According to r2SCAN on HSE06 geometries, Ti on Al's site next to Zr on Al's site in wurtzite AlN in P63mc (charge 0, spin 1, about Cs symmetry, nucleus: N with 3 Al at 1.88 to 1.92 Å, 1 Ti at 2.04 Å and 1 Zr at 2.70 Å, 2.04 Å from the atom with the most spin) (remark: the ground state is unsure) has a quadrupole coupling eQVzz/h of ¹⁴N of -0.82 MHz and a net spin on the atom (in its Voronoi cell) of 0.057 electrons.

At the PBEsol on r2SCAN geometries level, interstitial Ag in amorphous HfSiO4 (charge -1, Fermi level at mid-gap, mean over cells' lowest sites) (remark: not checked against measurements; a learned potential made the glass) shows a solution energy (against bulk Ag) of 2.94 eV and a solution energy (against a free Ag atom) of -0.15 eV.

According to r2SCAN with HSE06 band edges, Nb_Ca in fluorite CaF2 (remark: less sure for a partly filled d or f shell; an unsure finite-size correction; the host's gap may be too narrow) has a transition level above valence band (+3/+2) of 3.51 eV and a transition level below conduction band (+3/+2) of 5.94 eV.

According to HSE, a Mg_Si-As_Si pair in 4H-SiC (4H polytype, charge 0, spin 1/2, on the quasi-cubic site of Si and the quasi-cubic site of Si, about C1 symmetry, nucleus: Mg with 4 C at 2.06 to 2.17 Å, part of the defect, 2.17 Å from the atom with the most spin) (remark: the isotropic part lacks core polarization) has a principal ²⁵Mg hyperfine value (smallest in size) of -3.04 MHz, a principal ²⁵Mg hyperfine value (middle in size) of 7.36 MHz and a principal ²⁵Mg hyperfine value (largest in size) of 7.38 MHz.

At the rev-vdW-DF2 level, Co(Me-amd)2 adsorbed on Si-terminated CoSi2(111) precovered with 2.7 N(CH3)2 per nm² (1.49 nm² cell, Me-amd: N,N'-dimethylacetamidinate) (remark: an adsorbed state may be short-lived) shows a shortest bond from adsorbate Co to surface Si of 2.20 Å, a shortest bond from adsorbate Co to surface Co of 2.59 Å, a shortest bond from adsorbate N to surface Co of 2.04 Å, a shortest bond from adsorbate N to surface Si of 1.87 Å, a longest C-N bond length within the adsorbate of 1.47 Å and a longest C-C bond length within the adsorbate of 1.51 Å.

According to HSEsol, a H_i-Zn_Al pair in α-Al2O3 in R-3c, No. 167 (in its lowest form at each charge) (remark: the supercell may bias an open shell's anisotropy; not checked against measurements) has a lowest principal value of the elastic dipole (positive if it expands the crystal) (charge +1, Fermi level at the valence band top) of 8.4 eV, a middle principal value of the elastic dipole (positive if it expands the crystal) (charge +1, Fermi level at the valence band top) of 14.1 eV and a highest principal value of the elastic dipole (positive if it expands the crystal) (charge +1, Fermi level at the valence band top) of 17.8 eV.

At the ωB97X-D3(BJ) level, the first-order saddle point on the gas-phase ligand-exchange pathway from GeH4 + Al(CH3)2Cl to GeH3Cl + AlH(CH3)2 (singlet path) shows a Al-H distance (forming bond) of 1.67 Å and a Al-H Mayer bond order (forming bond) of 0.52.

At the HSE06 on r2SCAN geometries level, the recoil ejection of HfCl from the surface of amorphous HfO2 with 6.7 OH per nm², then modified (OH replaced by Cl: 3.3 per nm²) (kick along the outward normal to the group HfCl as a whole with ligands that it shared with its neighbours, which has 5 Hf-O, 1 Hf-Cl and 1 Cl-Hf bonds to the surface and whose Hf lies 3.39 Å below the highest atom, 1.19 nm² cell at 0 K) (remark: not checked against measurements; a learned potential made the glass) shows a frozen-atom removal energy (to take neutral HfCl far away with every atom frozen) of 20.96 eV.

At the PBE0-D3(BJ) on r2SCAN+rVV10 geometries level, the reaction Si-O + H2 → Si-H + H-O of one molecule with one Si-O bond in amorphous SiO2 (densified) (at one 1.61 Å bond picked as typical, with the attacked Si bonded to 4 O, and the leaving O to 2 Si at an angle of 142° to the bond) (remark: barely checked against measurements; the glass is a bond-switching model; probably about 0.2 eV too low, to judge by coupled cluster on molecules) shows a transition-state energy (relative to the free gas and the empty glass) of 2.72 eV and an activation barrier (from the molecule's lowest state beside the bond) of 2.69 eV.

At the B3LYP-D4/C-PCM level, the third intermediate in the aqueous cleavage of the Si-N bond of Si(NH2)2(OH)-N(SiH3)2 (a cluster model of silicon nitride) by F⁻ with NH4⁺ (3 further explicit waters, etchant at 1 mol/L, its parts already together, associative path; at this point: adduct) shows a Si-N distance (bond to the leaving group) of 1.823 Å, a Si-F distance (new bond) of 1.769 Å and an angle between the new bond and the bond to the leaving group of 179 degrees.

At the HSE06-D3(BJ)//r2SCAN+rVV10 level, the etch step (*NH)(*O)SiF2 + HCl(g) → (*NH)SiClF2 + *OH (HCl breaking the Si-O back bond; once the site has reacted with 1 HF) on amorphous Si2N2O terminated with 1.7 NH2, 3.4 OH and 3.4 NH groups per nm² (at the Si that starts bonded to F at 1.58, F at 1.60, O at 1.62 and N at 1.68 Å, whose 1.62 Å bond breaks, 1.18 nm² cell) (remark: not checked against measurements; one patch of a glass that a learned potential made; one site of one small amorphous model; the surface is metastable, as it has a lower form) shows a reaction energy (from the separated reactants to the product, at the best site found) of -0.26 eV.

According to rev-vdW-DF2, the transition state for diffusion of N into the Al-terminated γ-TiAl(110) surface (indices of the four-atom cell, 1.5 N atoms/nm², between its most stable site up to 2.15 Å deep and that 2.15 to 5 Å deep) has a largest displacement of a host atom of 0.33 Å and a strain energy of the host lattice of 0.74 eV.